First-principles data

* triclinic C₁₈H₁₂Lu₂O₁₄ (space group P1̄, No. 2), N_O, chemical potentials from equilibrium with the compound's decomposition products, position 2i, (x, y, z) = (0.03, 0.54, 0.62): r2SCAN+rVV10 with HSE06 band edges formation energy with Fermi level at valence band top (charge 0) 3.19 eV, formation energy with Fermi level at valence band top (charge -1) 5.93 eV
* monoclinic calcium monoaluminate (space group P2₁/m, No. 11), Alᵢ, under the most favorable growth conditions for the defect: r2SCAN with HSE06 band edges formation energy with Fermi level in mid gap 3.47 eV
* alpha-quartz germanium(IV) oxide (space group P3₁21, No. 152), Si_Ge–Y_Ge pair: PBE0 (remark: Si_Ge–Y_Ge can rearrange into a lower defect; the host may rearrange around Si_Ge–Y_Ge(+1); Y_Ge can rearrange into a lower defect; the host may rearrange around Y_Ge(+1)) binding energy (positive if they attract) (Si_Ge(0) + Y_Ge(+1) → Si_Ge–Y_Ge(+1)) 0.10 eV
* trigonal Sr₂Zn₂O₂SeS (space group P3m1, No. 156), La_Sr, Wyckoff site 1a, x = 0, y = 0, z = 0: DD-RSH-CAM transition level above valence band (+1/0) 3.96 eV, transition level below conduction band (+1/0) 0.03 eV
* orthorhombic Bi₄Cu₄S₉ (space group Pnma, No. 62): r2SCAN with HSE06 band edges (remark: only lower bounds) p type limit above valence band 0.08 eV, n type limit below conduction band 0.67 eV
* CsCl-type IrGa, V_Ga⁰, in the gallium-rich limit: r2SCAN meta-GGA formation energy 0.1 eV
* monoclinic lanthanum orthotantalate (space group P2₁/c, No. 14), (001) facet, O termination above La, from the bulk band edges: HSE06 hybrid DFT electron affinity 1.4 eV
* monoclinic yttrium monosilicide (space group P2₁/m, No. 11), (001) facet, Y termination above Si: r2SCAN meta-GGA surface energy 1.8 J/m²